When a dilute Nb solute in Ti15NbN16 (space group Im-3m) is calculated with r2SCAN, the solution energy E_sol of the solute is -1.21 eV, the enthalpy of solution of the dopant at saturation is 0.42 eV, the dopant relaxation volume is 2.8 Å3 and the binding energy of the impurity-vacancy pair is 0.14 eV.

We ran r2SCAN on NiMoB₂ (space group Pnma) and found that its atomic volume is 9 Å^3/atom.

We ran r2SCAN on MgHg3S4 (space group P-43m) and found that its calculated E_gap is 0.8 eV.

We ran r2SCAN on gamma-Nb₄N₃ and found that its atomic volume is 12 Å^3/atom.

We ran r2SCAN on SnIn₂MgAs₄H (space group Cm) (NSP calculation) and found that its ΔHf is -0.3 eV/atom.

When B1 strontium sulphide is calculated with G0W0@r2SCAN, before the exciton, the calculated fundamental gap from G0W0 without electron–hole interaction is 4.41 eV.

When sulvanite copper niobium selenide (space group P4̄3m) is calculated with r2SCAN+rVV10, the magnetic moment per atom is 0.0 μB per atom.

We ran LDA on GaPt₄Ni₃ (space group I4/mmm) and found that its shear modulus μ is 92 GPa and its Young's modulus is 247 GPa.

When Pd₂ThSi₂ (space group I4/mmm) is calculated with r2SCAN, the atomic volume is 18 Å^3/atom.

When Zr2Mo2C3 (space group C2/m) is calculated with r2SCAN, the elongation of the equilibrium crystal shape is 1.12, the flatness of the equilibrium crystal habit is 1.02, the surface area fraction of the dominant form on the equilibrium crystal shape is 61 %, the weighted surface energy of the Wulff shape is 2.045 J/m^2, the E_form (5 nm NP) is -0.386 eV/atom and the equilibrium morphology sphericity is 0.85.

When a (001)-oriented CuYSrS₃ surface (space group Pnma) is calculated with r2SCAN, the E_surf is 0.7 J/m^2.

When langasite-type strontium tantalum gallium silicate is calculated with r2SCAN, the magnetic moment per atom is 0.0 μB per atom.

We ran r2SCAN on a neutral W vacancy in Ru₃WSi₂ (space group P4/mmm) (under tungsten-rich conditions) and found that its ΔEf is 2.7 eV.

When NiCoHf (space group Imma) is calculated with r2SCAN, the atomic volume is 14 Å^3/atom.

We ran r2SCAN on Zr5N4 (space group I4/m) (no spin) and found that its ΔHf is -1.8 eV/atom.

We ran HSE06+D3 on ZnCu₂SiTe₂Se₂ (space group P1) and found that its magnetic moment per atom is 0.0 μB per atom.